Computed values

With r2SCAN + spin-orbit coupling, we obtain for TiTcFeSb in F-43m a spin-orbit split-off energy of 0.006 eV, a valence-band spin-splitting energy of 0.00 meV and a conduction-band spin splitting of 0.00 meV. With r2SCAN + spin-orbit coupling, we obtain for cubic TiMnCoSi in No. 216 a spin-orbit split-off energy of 0.021 eV, a valence-band spin-splitting energy of 0.00 meV and a conduction-band spin splitting of 0.00 meV. With r2SCAN + spin-orbit coupling, we obtain for Sr2FeH6 in Fm-3m a spin-orbit split-off energy of 0.050 eV, a valence-band spin-splitting energy of 0.00 meV, a spin-splitting coefficient αVB of 0.00 eV Å, a conduction-band spin splitting of 0.00 meV and a spin-splitting coefficient αCB of 0.00 eV Å. With r2SCAN + spin-orbit coupling, we obtain for Be2TeSe in I-42d a spin-orbit split-off energy of 0.70 eV, a valence-band spin-splitting energy of 0.00 meV, a spin-splitting coefficient αVB of 0.06 eV Å and a conduction-band spin splitting of 0.00 meV. With r2SCAN + spin-orbit coupling, we obtain for half-Heusler TiRhBi a spin-orbit split-off energy of 0.22 eV, a valence-band spin-splitting energy of 0.00 meV and a conduction-band spin splitting of 0.00 meV. With r2SCAN + spin-orbit coupling, we obtain for Heusler alloy Ru2TiGe a spin-orbit split-off energy of 0.044 eV, a valence-band spin-splitting energy of 0.00 meV, a spin-splitting coefficient αVB of 0.00 eV Å, a conduction-band spin splitting of 0.00 meV and a spin-splitting coefficient αCB of 0.00 eV Å. Calculations on tetragonal magnesium indium telluride in No. 111 with r2SCAN + spin-orbit coupling yield a spin-orbit split-off energy of 0.74 eV, a valence-band spin-splitting energy of 0.00 meV, a spin-splitting coefficient αVB of 0.19 eV Å, a conduction-band spin splitting of 0.00 meV and a spin-splitting coefficient αCB of 0.27 eV Å. With r2SCAN + spin-orbit coupling, we obtain for tetragonal Zn2PI in No. 122 a spin-orbit split-off energy of 0.42 eV, a valence-band spin-splitting energy of 0.00 meV and a conduction-band spin splitting of 0.00 meV. Calculations on Na3AcO3 in Pm-3m with r2SCAN + spin-orbit coupling yield a spin-orbit split-off energy of 1.13 eV, a valence-band spin-splitting energy of 0.00 meV, a spin-splitting coefficient αVB of 0.00 eV Å, a conduction-band spin splitting of 0.00 meV and a spin-splitting coefficient αCB of 0.00 eV Å. With r2SCAN + spin-orbit coupling, we obtain for trigonal BaMgBiH in No. 156 a spin-orbit split-off energy of 1.61 eV, a valence-band spin-splitting energy of 0.00 meV, a conduction-band spin splitting of 20 meV and a spin-splitting coefficient αCB of 0.65 eV Å. Calculations on MgO in Fm-3m with r2SCAN + spin-orbit coupling yield a spin-orbit split-off energy of 0.037 eV, a valence-band spin-splitting energy of 0.00 meV, a spin-splitting coefficient αVB of 0.00 eV Å, a conduction-band spin splitting of 0.00 meV and a spin-splitting coefficient αCB of 0.00 eV Å. Calculations on triclinic Ag2CdIBr3 in No. 1 with r2SCAN + spin-orbit coupling yield a spin-orbit split-off energy of 0.35 eV, a valence-band spin-splitting energy of 16 meV, a spin-splitting coefficient αVB of 0.24 eV Å, a conduction-band spin splitting of 0.00 meV and a spin-splitting coefficient αCB of 0.13 eV Å. With r2SCAN + spin-orbit coupling, we obtain for hexagonal LiBaP in No. 194 a spin-orbit split-off energy of 0.085 eV, a valence-band spin-splitting energy of 0.00 meV, a spin-splitting coefficient αVB of 0.00 eV Å, a conduction-band spin splitting of 0.00 meV and a spin-splitting coefficient αCB of 0.00 eV Å. With r2SCAN + spin-orbit coupling, we obtain for trigonal RaSr2O3 in No. 164 a spin-orbit split-off energy of 0.35 eV, a valence-band spin-splitting energy of 0.00 meV, a spin-splitting coefficient αVB of 0.00 eV Å, a conduction-band spin splitting of 0.00 meV and a spin-splitting coefficient αCB of 0.00 eV Å. With r2SCAN + spin-orbit coupling, we obtain for K10SrSi12 in I-43m a spin-orbit split-off energy of 0.005 eV, a valence-band spin-splitting energy of 0.00 meV and a conduction-band spin splitting of 0.00 meV. With r2SCAN + spin-orbit coupling, we obtain for cubic TaRhGe in No. 216 a spin-orbit split-off energy of 0.057 eV, a valence-band spin-splitting energy of 170 meV, a conduction-band spin splitting of 0.00 meV and a spin-splitting coefficient αCB of 0.07 eV Å. With r2SCAN + spin-orbit coupling, we obtain for orthorhombic Ca3GaAs3 in No. 64 a spin-orbit split-off energy of 0.27 eV, a valence-band spin-splitting energy of 0.00 meV, a spin-splitting coefficient αVB of 0.00 eV Å, a conduction-band spin splitting of 0.00 meV and a spin-splitting coefficient αCB of 0.00 eV Å. Calculations on tetragonal Cd2GeSe4 in No. 82 with r2SCAN + spin-orbit coupling yield a spin-orbit split-off energy of 0.36 eV, a valence-band spin-splitting energy of 0.00 meV, a spin-splitting coefficient αVB of 0.07 eV Å, a conduction-band spin splitting of 0.00 meV and a spin-splitting coefficient αCB of 0.06 eV Å. Calculations on monoclinic BeSnAsP in No. 9 with r2SCAN + spin-orbit coupling yield a spin-orbit split-off energy of 0.21 eV, a valence-band spin-splitting energy of 14 meV, a spin-splitting coefficient αVB of 0.44 eV Å and a conduction-band spin splitting of 2 meV. With r2SCAN + spin-orbit coupling, we obtain for orthorhombic AgCuHgI4 in No. 16 a spin-orbit split-off energy of 0.42 eV, a valence-band spin-splitting energy of 0.00 meV, a spin-splitting coefficient αVB of 0.12 eV Å, a conduction-band spin splitting of 0.00 meV and a spin-splitting coefficient αCB of 0.22 eV Å. Calculations on rhombohedral Li3Sc3TiSe8 in No. 166 with r2SCAN + spin-orbit coupling yield a spin-orbit split-off energy of 0.43 eV, a valence-band spin-splitting energy of 0.00 meV, a spin-splitting coefficient αVB of 0.00 eV Å, a conduction-band spin splitting of 0.00 meV and a spin-splitting coefficient αCB of 0.00 eV Å. Calculations on CsCl-type cesium fluoride in No. 221 with r2SCAN + spin-orbit coupling yield a spin-orbit split-off energy of 0.17 eV, a valence-band spin-splitting energy of 0.00 meV, a spin-splitting coefficient αVB of 0.00 eV Å, a conduction-band spin splitting of 0.00 meV and a spin-splitting coefficient αCB of 0.00 eV Å. Calculations on tetragonal Ag2CdSiTe4 in No. 121 with r2SCAN + spin-orbit coupling yield a spin-orbit split-off energy of 0.62 eV, a valence-band spin-splitting energy of 2 meV, a spin-splitting coefficient αVB of 0.23 eV Å, a conduction-band spin splitting of 0.00 meV and a spin-splitting coefficient αCB of 0.08 eV Å. With r2SCAN + spin-orbit coupling, we obtain for Cu2C3N3H3I2 in Cmc21 a spin-orbit split-off energy of 0.21 eV, a valence-band spin-splitting energy of 0.00 meV and a conduction-band spin splitting of 0.00 meV.